DFT results

1T-GeS2 was studied in rev-vdW-DF2, where its energy of formation equals -0.26 eV per atom. Experimentally, GeS2 (phase not stated) has a formation enthalpy of -125.4 kJ/mol (298 K).
Within r2SCAN+rVV10, Mg2ZnSe2S (P21, no. 4) is found to have a mean surface energy of the equilibrium shape of 0.65 J/m², a share of the equilibrium shape on its main form of face of 16 %, a flatness of the equilibrium shape of 1.019 and a formation energy of a 5 nm particle of -1.166 eV per atom.
Within DFT-r2SCAN, Ti2VPd (P4/mmm) is found to have a shear modulus of 54 GPa and a Young's modulus of 143 GPa.
Within r2SCAN+rVV10, the strontium bismuth bromide Sr3BiBr3 (I4132, no. 214) is found to have a density of 4.43 g/cm³, an energy above competing phases of 50 meV/atom and a cohesive energy of 3.77 eV/atom.
The (332) surface of Zr-Co-Pd compound Zr4CoPd (I422, no. 97) was studied in DFT-r2SCAN, where its surface energy equals 1.75 J/m².
Within r2SCAN+rVV10, PrAsTe (Pnma, no. 62) is found to have an energy of formation of -1.44 eV per atom.
Within DFT-r2SCAN, the (110) surface of NbGaGe (Fdd2) (remark: on (110), next to Ge and Nb) is found to have an energy of H2's fragments side by side in r2SCAN of -0.60 eV.
Within DFT-HSE06, LiGeSbTe3 (Cm, no. 8) is found to have a calculated band gap of 0.21 eV.